Calculated properties

ZrTiI4, neutral Ti-on-Zr antisite in a sheet, 36-atom cell, from the pure elements by HSE06 → ΔE_f 0.69 eV
(110)-oriented Cu3NiSc4 surface (#123), 11.2 Å thick by HISS → work function 3.51 eV